{"compound": "MgZnO2", "space_group": "P3m1", "system": "ordered, space group P3m1, 17% unlike pairs", "method": "DFT-PBEsol", "total energy with respect to the P3m1 configuration with 33% unlike-atom pairs [meV per atom]": 2.454}
{"compound": "Zn3S2Se", "space_group": "P63mc", "method": "PET-OMat-S (machine-learned potential)", "total energy with respect to the P3m1 configuration with 33% unlike-atom pairs [meV per atom]": -0.017}
{"compound": "MgCd2Se3", "space_group": "P63mc", "method": "DFT (LDA)", "remark": "doubtful: it includes the strain energy of another functional's geometry", "total energy with respect to the P3m1 configuration with 33% unlike-atom pairs [meV per atom]": 0.181}
{"compound": "Ga2AlN3", "space_group": "P63mc", "method": "DFT-PBEsol", "total energy with respect to the P3m1 configuration with 33% unlike-atom pairs [meV per atom]": 0.030}
{"compound": "MgZn2O3", "space_group": "P3m1", "system": "ordered, space group P3m1, 17% unlike pairs", "method": "DFT-PBEsol", "remark": "doubtful: it includes the strain energy of another functional's geometry", "total energy with respect to the P3m1 configuration with 33% unlike-atom pairs [meV per atom]": 2.488}
{"compound": "In3P2As", "space_group": "P63mc", "method": "DFT-PBE", "remark": "doubtful: it includes the strain energy of another functional's geometry", "total energy with respect to the P3m1 configuration with 33% unlike-atom pairs [meV per atom]": 0.056}
{"compound": "SnSiGe2", "space_group": "R3m", "method": "PET-OMAD-S (machine-learned potential)", "total energy with respect to the P3m1 configuration with 33% unlike-atom pairs [meV per atom]": 0.422}